Simulation summary

r2SCAN with HSE06 band edges predicts that a S self-interstitial in RhSbS₃ [Pnma] (growth conditions giving the lowest defect formation energy) (remark: further charges may be stable) has an energy of formation for net charge 0 with the electron chemical potential at the VBM of 1.78 eV and an energy of formation for net charge -2 with the electron chemical potential at the VBM of 4.24 eV.
r2SCAN with HSE06 band edges gives Sn on Te's site in gamma-TeO2 [P212121] (in the growth that favours it most) (remark: further charges may be stable) an energy of formation for net charge 0 with the electron chemical potential at the VBM of 2.56 eV, an energy of formation for net charge -1 with the electron chemical potential at the VBM of 4.70 eV and an energy of formation for net charge -2 with the electron chemical potential at the VBM of 6.89 eV.